Computed values

Ca3B2N4 (space group No. 58), Li_Ca, 4g site at (0.25, 0.24, 0) by r²SCAN with HSE06 band edges (remark: further charges may be stable) => zero-phonon line for electron capture in charge state 0 3.08 eV, relaxation energy E_rel (electron capture, initial charge 0) 0.62 eV, average phonon energy for electron capture in charge state 0 64 meV, lower-bound estimate of the Huang–Rhys parameter S for electron trapping in charge state 0 9.6, classical barrier for nonradiative electron capture in the 0 charge state 2.44 eV, vertical emission energy for radiative electron capture by the 0 state 2.46 eV
PNF2 (space group No. 36), F_i by r²SCAN+rVV10 with HSE06 band edges => zero-phonon line for electron capture in charge state 0 4.33 eV, relaxation energy E_rel (electron capture, initial charge 0) 1.36 eV, average phonon energy for electron capture in charge state 0 102 meV, lower-bound estimate of the Huang–Rhys parameter S for electron trapping in charge state 0 13.3, classical barrier for nonradiative electron capture in the 0 charge state 1.63 eV, vertical emission energy for radiative electron capture by the 0 state 2.98 eV
stannite Ag2CdGeSe4 (space group No. 121), Cd_Ge by r²SCAN+rVV10 with HSE06 band edges => zero-phonon line for electron capture in charge state 0 0.47 eV, relaxation energy E_rel (electron capture, initial charge 0) 0.07 eV, vertical emission energy for radiative electron capture by the 0 state 0.40 eV, emission bandwidth at 300 K for electron capture by a center of charge 0 0.14 eV
BaInGaF6 (space group No. 156), Si_Ga by r²SCAN with HSE06 band edges => 0–0 transition energy for hole capture starting from charge state 0 3.89 eV, lattice reorganization energy λ (h⁺ capture, initial q = 0) 2.47 eV, average phonon energy for hole capture in charge state 0 35 meV, lower limit of the Huang-Rhys parameter for hole capture at q = 0 70.1, crossing-point barrier for nonradiative multiphonon hole capture by the center in charge state 0 0.20 eV, emission peak energy for radiative hole capture in charge state 0 1.42 eV